crystal & case & functional & remark & result \\
\hline
adjacent W and S vacancies in a freestanding 2H-WS$_2$ monolayer & - & r2SCAN+rVV10+SOC & such values missed their lab check & double acceptor level (-/2-) above E$_v$ 1.93 eV; double acceptor level (-/2-) below E$_c$ -0.22 eV; CTL (-1/-2) w.r.t. vacuum -3.79 eV \\
amorphous InGaZnO4 of low density (5.53 g/cm³) & interstitial H (charge 0; as H on metal; nearest metals Zn at 1.8 Å, In at 2.2 Å, In at 3.0 Å, Zn at 3.1 Å and Zn at 3.3 Å) & r2SCAN & not checked against measurements; a learned potential made the glass; the structure isn't a minimum in HSE06; this form is never the stable one in HSE06 & rms width of the whole ESR spectrum from In, Ga and H hyperfine coupling 25.2 mT; overall ESR hyperfine broadening from In, Ga and H nuclei (standard deviation σ, single dominant nucleus excluded) 18.8 mT; normalized participation ratio of the spin density (~170-atom cell) 0.028 \\